Simulation summary

TiScCN [R3m]
functional: PET-MAD-S 1.6 (machine-learned potential)
bulk modulus B0: 220 GPa